Relaxed structures from a DFT study of one Na atom on free-standing pristine monolayer 1H-WSe2, at 2% biaxial tension

They can include metastable forms and reference structures, such as a clean host or a free molecule. Learned potentials proposed many of the starting structures, and made any amorphous part.

A slab (NaSe54W27, net moment 1 μB), relaxed in r2SCAN+rVV10:
82
Lattice="15.1432 8.743 0 -15.1432 8.743 0 0 0 17" pbc="T T F"
Se -1.691 0.976 5.83
Se 1.689 0.974 5.829
Se -6.734 3.887 5.813
Se -3.372 3.888 5.814
Se 0 3.888 5.817
Se 3.369 3.89 5.816
Se 6.733 3.886 5.813
Se -11.777 6.798 5.816
Se -8.415 6.801 5.812
Se -5.05 6.801 5.811
Se -1.684 6.798 5.814
Se 1.683 6.798 5.813
Se 5.049 6.801 5.811
Se 8.412 6.801 5.814
Se 11.774 6.796 5.817
Se -10.09 9.717 5.815
Se -6.729 9.716 5.811
Se -3.367 9.71 5.811
Se -0.001 9.71 5.812
Se 3.364 9.712 5.81
Se 6.727 9.714 5.81
Se 10.089 9.717 5.813
Se -5.047 12.627 5.813
Se -1.686 12.621 5.814
Se 1.681 12.62 5.814
Se 5.045 12.628 5.812
Se 0 15.533 5.828
W 0 1.955 7.458
W 3.384 1.954 7.46
W -8.416 4.857 7.452
W -5.053 4.861 7.454
W -1.688 4.856 7.457
W 1.684 4.86 7.457
W 5.053 4.862 7.455
W -13.45 7.764 7.457
W -10.094 7.771 7.456
W -6.73 7.773 7.452
W -3.369 7.769 7.452
W 0.001 7.77 7.453
W 3.366 7.77 7.452
W 6.729 7.773 7.452
W 10.09 7.775 7.456
W -8.407 10.687 7.454
W -5.048 10.684 7.452
W -1.684 10.678 7.454
W 1.683 10.678 7.454
W 5.045 10.684 7.451
W 8.406 10.687 7.454
W 11.754 10.698 7.459
W -6.728 13.599 7.454
W -3.367 13.593 7.456
W -0.003 13.575 7.459
W 3.364 13.596 7.456
W -1.693 16.506 7.457
Se -1.703 0.981 9.081
Se -6.736 3.888 9.092
Se -3.376 3.896 9.097
Se 0 3.897 9.097
Se 3.373 3.898 9.097
Se 6.734 3.887 9.094
Se -8.41 6.799 9.093
Se -5.051 6.803 9.093
Se -1.686 6.803 9.093
Se 1.684 6.803 9.094
Se 5.049 6.804 9.093
Se 8.408 6.8 9.093
Se 11.766 6.793 9.095
Se -13.443 9.723 9.084
Se -10.081 9.715 9.096
Se -6.728 9.714 9.093
Se -3.368 9.709 9.094
Se 0 9.709 9.095
Se 3.366 9.711 9.093
Se 6.725 9.714 9.093
Se 10.079 9.716 9.098
Se -5.05 12.624 9.095
Se -1.69 12.613 9.097
Se 1.687 12.613 9.096
Se 5.049 12.624 9.093
Se 0 15.52 9.083
Se 3.374 15.536 9.097
Na -0.006 0.006 11.19

A slab (NaSe54W27, net moment 1 μB), relaxed in r2SCAN+rVV10:
82
Lattice="15.1432 8.743 0 -15.1432 8.743 0 0 0 17" pbc="T T F"
Se 1.69 0.978 5.831
Se -6.735 3.89 5.831
Se -3.371 3.889 5.831
Se 0.004 3.889 5.832
Se 3.368 3.89 5.831
Se 6.732 3.889 5.83
Se -11.775 6.805 5.83
Se -8.413 6.803 5.827
Se -5.049 6.802 5.827
Se -1.684 6.799 5.829
Se 1.683 6.801 5.827
Se 5.046 6.803 5.827
Se 8.408 6.805 5.831
Se -10.093 9.719 5.831
Se -6.731 9.716 5.827
Se -3.366 9.712 5.83
Se -0.001 9.712 5.83
Se 3.363 9.716 5.826
Se 6.726 9.718 5.83
Se 10.086 9.721 5.831
Se -5.048 12.626 5.83
Se -1.684 12.621 5.831
Se 1.681 12.626 5.831
Se 5.044 12.632 5.829
Se -1.684 0.979 5.851
Se 11.772 6.799 5.851
Se 0.004 15.542 5.85
W 3.37 1.948 7.474
W -3.387 1.955 7.476
W 0.02 1.954 7.476
W -8.417 4.862 7.469
W -5.052 4.863 7.47
W -1.685 4.857 7.471
W 1.686 4.863 7.47
W 5.05 4.862 7.469
W 8.414 4.859 7.471
W -13.442 7.786 7.476
W -10.091 7.774 7.47
W -6.731 7.773 7.468
W -3.367 7.769 7.469
W 0 7.769 7.469
W 3.364 7.773 7.468
W 6.723 7.775 7.47
W 10.076 7.787 7.475
W 13.46 7.773 7.48
W -8.41 10.689 7.469
W -5.051 10.683 7.47
W -1.683 10.681 7.474
W 1.683 10.682 7.47
W 5.043 10.689 7.469
W 8.406 10.691 7.474
W -3.365 13.579 7.476
W -0.003 13.579 7.475
W 3.364 13.604 7.471
Se -1.684 1.004 9.099
Se 1.696 0.981 9.119
Se -6.737 3.894 9.11
Se -3.373 3.899 9.113
Se 0.006 3.899 9.112
Se 3.37 3.894 9.111
Se 6.73 3.888 9.109
Se -11.766 6.802 9.112
Se -8.411 6.803 9.11
Se -5.051 6.804 9.11
Se -1.684 6.801 9.109
Se 1.684 6.804 9.11
Se 5.044 6.803 9.11
Se 8.398 6.802 9.111
Se 11.75 6.786 9.099
Se -10.088 9.718 9.111
Se -6.732 9.714 9.11
Se -3.369 9.708 9.11
Se 0.002 9.708 9.11
Se 3.364 9.714 9.11
Se 6.721 9.718 9.111
Se 10.081 9.725 9.119
Se -5.055 12.619 9.113
Se -1.684 12.615 9.118
Se 1.688 12.619 9.111
Se 5.046 12.631 9.109
Se 0.026 15.529 9.099
Na 13.459 7.772 11.174

A slab (NaSe54W27, net moment 1 μB), relaxed in r2SCAN+rVV10:
82
Lattice="15.1432 8.743 0 -15.1432 8.743 0 0 0 17" pbc="T T F"
Se -6.714 3.878 5.825
Se -3.355 3.879 5.828
Se 0.019 3.878 5.842
Se 3.393 3.879 5.829
Se -8.397 6.79 5.825
Se -5.033 6.789 5.825
Se -1.667 6.791 5.827
Se 1.706 6.79 5.827
Se 5.072 6.789 5.826
Se 8.435 6.79 5.825
Se -13.438 9.701 5.843
Se -10.072 9.705 5.827
Se -6.711 9.704 5.824
Se -3.347 9.702 5.824
Se 0.019 9.699 5.825
Se 3.386 9.702 5.824
Se 6.749 9.704 5.824
Se 10.111 9.705 5.827
Se 13.477 9.701 5.842
Se -8.39 12.621 5.826
Se -5.027 12.616 5.824
Se -1.662 12.612 5.825
Se 1.7 12.612 5.826
Se 5.066 12.616 5.824
Se -3.346 15.527 5.827
Se 0.02 15.521 5.828
Se 3.385 15.527 5.827
W -3.361 1.94 7.47
W 0.019 1.931 7.473
W -8.397 4.847 7.466
W -5.037 4.85 7.469
W 5.075 4.85 7.47
W -1.679 4.854 7.47
W 1.718 4.854 7.47
W -10.076 7.76 7.467
W -6.714 7.762 7.466
W -3.351 7.762 7.466
W 0.019 7.759 7.467
W 3.39 7.762 7.466
W 6.753 7.761 7.465
W 10.115 7.76 7.467
W -11.743 10.683 7.471
W -8.389 10.678 7.467
W -5.028 10.674 7.464
W -1.663 10.67 7.465
W 1.702 10.67 7.466
W 5.067 10.674 7.464
W 8.428 10.678 7.466
W -6.708 13.59 7.465
W -3.345 13.582 7.466
W 0.019 13.579 7.47
W 3.384 13.582 7.466
W -1.663 16.484 7.47
W 1.702 16.484 7.471
Se -3.359 3.882 9.111
Se 0.019 3.902 9.096
Se 3.398 3.882 9.111
Se -8.395 6.789 9.106
Se -5.035 6.793 9.107
Se -1.669 6.8 9.107
Se 1.708 6.8 9.107
Se 5.074 6.793 9.107
Se 8.434 6.789 9.106
Se -13.417 9.689 9.096
Se -10.063 9.702 9.108
Se -6.708 9.704 9.106
Se -3.349 9.704 9.105
Se 0.019 9.701 9.106
Se 3.387 9.704 9.106
Se 6.747 9.704 9.105
Se 10.102 9.702 9.107
Se 13.456 9.689 9.096
Se -8.386 12.62 9.108
Se -5.028 12.614 9.105
Se -1.665 12.609 9.107
Se 1.703 12.609 9.108
Se 5.067 12.614 9.106
Se 8.425 12.62 9.107
Se -3.353 15.52 9.107
Se 0.019 15.516 9.111
Se 3.391 15.52 9.107
Na 0.019 1.931 11.176

A slab (NaSe54W27, net moment 1 μB), relaxed in r2SCAN+rVV10:
82
Lattice="15.1432 8.743 0 -15.1432 8.743 0 0 0 17" pbc="T T F"
Se -0.001 4.098 6.739
Se -11.599 6.696 6.741
Se 11.594 6.693 6.74
Se -5.033 6.805 6.846
Se 5.031 6.807 6.846
Se -6.735 9.697 6.846
Se -3.381 9.725 6.846
Se 3.378 9.727 6.845
Se 6.733 9.697 6.846
Se -1.747 1.007 6.893
Se 1.75 1.013 6.888
Se -6.707 3.871 6.856
Se -3.364 3.915 6.858
Se 3.363 3.919 6.858
Se 6.705 3.872 6.857
Se -8.355 6.778 6.854
Se 8.353 6.779 6.857
Se -1.695 6.861 6.856
Se 1.693 6.864 6.854
Se -10.071 9.698 6.857
Se -0.002 9.742 6.856
Se 10.069 9.697 6.858
Se -5.098 12.587 6.856
Se -1.714 12.613 6.858
Se 1.708 12.615 6.857
Se 5.095 12.589 6.855
Se -0.003 15.463 6.889
Na 0 0 8.503
W -3.436 1.982 8.5
W 3.433 1.984 8.499
W 0.002 2.399 8.5
W -8.377 4.836 8.498
W 8.375 4.835 8.5
W -5.035 4.875 8.499
W -1.664 4.923 8.499
W 1.663 4.928 8.499
W 5.034 4.877 8.499
W -13.073 7.548 8.499
W -10.048 7.721 8.498
W 10.047 7.721 8.5
W -6.699 7.766 8.498
W -3.379 7.802 8.498
W 0 7.814 8.498
W 3.376 7.804 8.498
W 6.697 7.767 8.499
W -8.405 10.665 8.499
W -5.07 10.659 8.499
W -1.707 10.687 8.499
W 1.704 10.688 8.498
W 5.068 10.661 8.498
W 8.403 10.665 8.499
W -0.002 13.52 8.499
W -3.437 13.582 8.5
W 3.431 13.583 8.498
W -2.077 16.283 8.501
Se -1.748 1.008 10.11
Se 1.752 1.013 10.112
Se -6.708 3.872 10.141
Se -3.364 3.917 10.141
Se 3.363 3.919 10.14
Se 6.705 3.872 10.142
Se -8.355 6.778 10.142
Se 8.353 6.779 10.143
Se -1.695 6.862 10.142
Se 1.693 6.864 10.142
Se -10.07 9.698 10.14
Se -0.001 9.742 10.141
Se 10.068 9.697 10.142
Se -5.099 12.586 10.143
Se -1.713 12.612 10.141
Se 1.709 12.614 10.14
Se 5.095 12.589 10.141
Se -0.002 15.462 10.112
Se -5.033 6.806 10.151
Se 5.03 6.807 10.152
Se -6.735 9.696 10.151
Se -3.38 9.725 10.151
Se 3.378 9.727 10.151
Se 6.732 9.698 10.152
Se 0 4.099 10.26
Se -11.598 6.695 10.256
Se 11.593 6.693 10.261
